Computed values

HCl on CO-precovered Ir(111) (5.8 CO/nm²), 1.03 nm² cell by rev-vdW-DF2 => Cl-H bond length within the adsorbate 1.30 Å
HCl adsorbed on Si-terminated tetragonal MoSi2(112) precovered with 4.8 Si per nm², 1.24 nm² cell by rev-vdW-DF2 => Cl-H bond length within the adsorbate 1.32 Å
HCl adsorbed on Si-terminated Mo5Si3(110) by rev-vdW-DF2 => Cl-H bond length within the adsorbate 1.32 Å
HCl adsorbed on Al-terminated θ-CuAl2(001) by rev-vdW-DF2 (remark: some starts fell apart, so it may be short-lived) => Cl-H bond length within the adsorbate 1.33 Å
HCl on the Si-terminated (110) surface of Mo$_3$Si by rev-vdW-DF2 => Cl-H bond length within the adsorbate 1.32 Å
HCl adsorbed on Mo(110) precovered with 8.0 N per nm², 1.12 nm² cell by rev-vdW-DF2 (remark: an adsorbed state may be short-lived) => Cl-H bond length within the adsorbate 1.32 Å
Ti(N(CH3)2)2(HCl)(NH2) adsorbed on N/Ti-terminated TiN(100) by rev-vdW-DF2 (remark: some starts fell apart, so it may be short-lived) => Cl-H bond length within the adsorbate 1.31 Å
HCl adsorbed on Cu(111) by rev-vdW-DF2 => Cl-H bond length within the adsorbate 1.32 Å